1. non-crystalline InGaZnO4 formed by cooling at 3 kelvin per picosecond, O atom (bonded to 1 In, 1 Ga and 1 Zn; 2.90 Å from the defect) at an O vacancy (charge 0; the missing O was bonded to 1 In, 1 Ga and 2 Zn; nearest metals Zn at 1.4 Å, Zn at 1.7 Å, In at 2.3 Å, Ga at 2.7 Å and Ga at 3.1 Å): DFT (r2SCAN) (remark: such values missed their lab check; a learned potential made the glass; includes a lasting rearrangement of the glass) ¹⁷O quadrupole coupling constant (C_Q) -4.41 MHz, electric-field-gradient (EFG) asymmetry η 0.81